Calculated properties

- Na2LaReN4 (Pmn21): r2SCAN shifted to the HSE06 gap RI at 589 nm (along a) 2.52, refractive index for 589 nm light polarised parallel to the b-axis 2.29, refractive index n_c at 589 nm 2.35
- NaGd₂F₇ (R3̄m, No. 166): r2SCAN shifted to the HSE06 gap refractive index for 589 nm light polarised normal to the c axis 1.46, refractive index n_c at 589 nm 1.49
- C₂₀H₂₂N₂O₁₀ (P1̄, No. 2): r2SCAN+rVV10 shifted to the HSE06 gap refractive index n at 40° from [010] (λ = 589 nm) 1.62, refractive index n_c at 589 nm 1.78, refractive index at 589 nm for light polarized at 39° to a 2.10
- C₅H₁₁F₄N₂P (P1̄, No. 2): r2SCAN+rVV10 shifted to the HSE06 gap refractive index at 23° from [001] at a wavelength of 589 nm 1.52, refractive index n at 46° from [010] (λ = 589 nm) 1.59, refractive index at 589 nm for light polarized at 35° to a 1.71
- RbSn₂(AsO₄)₃ (R3̄c, No. 167): r2SCAN shifted to the HSE06 gap refractive index for 589 nm light polarised normal to the c axis 1.70, refractive index n_c at 589 nm 1.72
- BaZnP14 (Pnma): r2SCAN shifted to the HSE06 gap RI at 589 nm (along a) 3.39, refractive index for 589 nm light polarised parallel to the b-axis 3.60, refractive index n_c at 589 nm 3.56
- NaSbTeS (R3m, No. 160): r2SCAN+rVV10 shifted to the HSE06 gap refractive index for 589 nm light polarised normal to the c axis 5.21, refractive index n_c at 589 nm 4.04
- AgPt₂S₄ (P2/m, No. 10): r2SCAN shifted to the HSE06 gap refractive index for 589 nm light polarised parallel to the b-axis 4.32, n (λ = 589 nm, E nearly ⊥ ab) 4.54, refractive index at 589 nm for light polarized at 5° to a 5.08
- C₈H₁₄N₂O₇S₂ (P2/c, No. 13): r2SCAN+rVV10 shifted to the HSE06 gap refractive index at 6° from [001] at a wavelength of 589 nm 1.64, refractive index for 589 nm light polarised parallel to the b-axis 1.72, refractive index nearly perpendicular to (100) at a wavelength of 589 nm 1.78
- RbMn₃O₆ (C2/m, No. 12): r2SCAN+U shifted to the HSE06 gap n (λ = 589 nm, E nearly ⊥ ab) 1.86, refractive index at 589 nm for light polarized at 6° to a 2.18, refractive index for 589 nm light polarised parallel to the b-axis 2.28
- NaBaLaH₆ (P3, No. 143): r2SCAN shifted to the HSE06 gap refractive index for 589 nm light polarised normal to the c axis 2.02, refractive index n_c at 589 nm 2.04
- EuCl₃·6H₂O (P2/c, No. 13): r2SCAN+rVV10 shifted to the HSE06 gap refractive index nearly perpendicular to (100) at a wavelength of 589 nm 1.59, refractive index at 5° from [001] at a wavelength of 589 nm 1.62, refractive index for 589 nm light polarised parallel to the b-axis 1.63; vs lab value: refractive index 1.57 (at 589 nm, least principal value)